First-principles data

Formula; Symmetry; Case; Theory; Remark; Result
hydroxylated (101) surface of α-cristobalite SiO2, 4.9 OH nm⁻², all single silanols; -; "reaction O-HfBr3* + NH3 → O-HfBr2(NH2)* + HBr (co-reactant's ligand exchange; following O-H* + HfBr4 → O-HfBr3* + HBr; the grafted Hf is bonded to one O and one OH of the surface), surface cell area 1.63 nm²"; HSE06-D3(BJ)//r2SCAN+rVV10; not checked against measurements; "adsorption energy before reaction (negative if bound) -1.21 eV; reaction energy (from the separated reactants to the separated products) 0.98 eV; reaction energy (from the separated reactants to the separated products, at the best site found) 0.85 eV; reaction energy (from the separated reactants to the adsorbed products, before desorption) 0.39 eV; desorption energy of the gaseous product 0.59 eV"
amorphous InGaZnO4; -; "O atom (of a hydroxyl; neighbours Zn at 1.99 Å (which has 4 O), Zn at 2.04 Å (6 O), In at 2.15 Å (6 O); H at 1.007 Å; 1.01 Å from the defect) at interstitial H (charge +1; as a hydroxyl; nearest metals Zn at 2.3 Å, Zn at 2.3 Å, Zn at 2.6 Å, Zn at 2.6 Å and In at 2.8 Å), 1 eV broadening, energy scale calibrated to ZnO's measured peak"; r2SCAN with a full core hole; "such values missed their lab check; a learned potential made the glass"; "onset of the O K-edge absorption (where the cross-section reaches 0.25 Mb) 533.40 eV; centroid of the O K-edge absorption (over 528 to 548 eV) 540.09 eV; peak energy of the O K-edge absorption (1st of 5 peaks) 535.3 eV; peak energy of the O K-edge absorption (2nd of 5 peaks) 537.5 eV; peak energy of the O K-edge absorption (3rd of 5 peaks) 539.5 eV; peak energy of the O K-edge absorption (4th of 5 peaks) 540.9 eV"
HNEt2 adsorbed on hydroxylated monoclinic ZrO2(-111), with 4.5 bridging OH per nm²; -; coverage 0.75 per nm², intact; r2SCAN+rVV10; -; "net Bader charge on the adsorbate 0.05 e; vacuum level shift on adsorption -0.46 eV"
the aqueous cleavage of the Si-N bond of Si(NH2)3-N(SiH3)2 (a cluster model of silicon nitride) by HF with H3O⁺; -; 3 further explicit waters, etchant at 1 mol/L, its parts already together, associative path; ωB97M-V/SMD//B3LYP-D4; this method missed its lab check; electronic energy of the product complex relative to the separated reactants -277.3 kJ/mol
iridium interstitial in amorphous HfSiO4; -; defect charge 0, energetically preferred site of each cell, arithmetic mean over cells; r²SCAN; a learned potential made the glass; "Bader charge of Ir 0.08 e; net spin moment 1 μB"
cleavage of SiH3SiHSiH3* into SiH3SiH* and SiH3* on δ-Ni2Si(100) terminated by Ni (axis convention b < a < c); -; -; harmonic transition-state theory on RPBE//rev-vdW-DF2; "the barrier may be too low, as DFT didn't follow the whole path; only an estimate, as no saddle converged"; log10 of the backward rate constant in s⁻¹ (300 °C, per site at unit coverages) 5.2
(2×1) Si(100) with F on every dimer atom, one each; -; "etch step (*Si)GeF3 + HF(g) → *SiH + GeF4(g) (HF breaking the last Ge-Si back bond; once the site has reacted with 2 F2; Ge in place of the reacting Si atom), surface unit cell of 1.18 nm²"; transition-state theory on r2SCAN+rVV10; this method missed its lab check on barriers; "log10 of the rate of crossing the barrier in s⁻¹ (from the gas at 1 Torr, per free site, 25 °C) -23.5; log10 of the rate of crossing the barrier in s⁻¹ (from the gas at 1 Torr, per free site, 250 °C) -12.3; log10 of the rate of crossing the barrier in s⁻¹ (from the gas at 1 Torr, per free site, 600 °C) -6.2; log10 of the rate constant of crossing the barrier in s⁻¹ (from the adsorbed state, 25 °C) -20.1; log10 of the rate constant of crossing the barrier in s⁻¹ (from the adsorbed state, 250 °C) -6.1; log10 of the rate constant of crossing the barrier in s⁻¹ (from the adsorbed state, 600 °C) 1.4"
clean SrO-terminated (001) surface of tetragonal SrTiO3; -; "etch step *OH + *OH → *O + H2O(g) (H2O forming from OH and a neighbouring OH; once the site has reacted with 2 HBr), surface unit cell of 1.21 nm²"; ωB97M-V//r2SCAN+rVV10; "not checked against measurements; a higher saddle may lie on the way; the initial surface may have a lower form; the product is barely a minimum; the saddle covers only a later part of the step; the saddle covers only part of the step"; reverse barrier (from the adsorbed products) 0.05 eV
gas-phase reaction Sb(NHtBu)3 → Sb(NH2)(NHtBu)2 + Me2C=CH2; -; -; CCSD(T)//PBE0-D3(BJ); not checked against measurements; activation enthalpy at 298 K (one step) 273.7 kJ/mol
a shorted capacitor of polar (Pca21) Hf0.5Zr0.5O2 (001) between Si-ended CoSi2(001) electrodes; -; 12 cation planes thick, ordered alloy, fluorite-type CoSi2 strained to fit the film, abrupt single-domain model, polarization counted from cubic fluorite; r2SCAN+rVV10; "not checked against measurements; the electrode is strained by up to 5.1%"; out-of-plane polarization in the film's middle as a share of the bulk's 100 %
bare W(110); -; "reaction Hf(NMe2)4 → Hf(NMe2)3* + NMe2* (Hf(NMe2)4 = tetrakis(dimethylamido)hafnium) at a full inhibitor layer of butanethiol (bound by BuSH → C4H9* + S* + ½ H2; 2.7 per nm²), 1.48 nm² cell"; r2SCAN+rVV10; the inhibitors move aside, over an unknown barrier; "Bader charge of the reacting W atom at the transition state 0.46 e; Bader charge of the reacting Hf atom at the transition state 2.35 e; Bader charge of the reacting N atom at the transition state -1.21 e"
TiZrAs; No. 139; geometry optimized at the r²SCAN level; HSE06 + Boltzmann transport with a constant relaxation time; "the same calculation in r2SCAN missed its lab check on Hall coefficients for a constant mean free path; so anisotropic that a polycrystal's value can lie far from the mean"; "ordinary weak-field Hall coefficient at 295 K (negative if electron-like) (field along a) 15.0 ×10⁻¹⁰ m³/C; ordinary weak-field Hall coefficient at 295 K (negative if electron-like) (field along c) 0.867 ×10⁻¹⁰ m³/C; ordinary weak-field Hall coefficient at 295 K (negative if electron-like) (averaged over directions) 10.3 ×10⁻¹⁰ m³/C"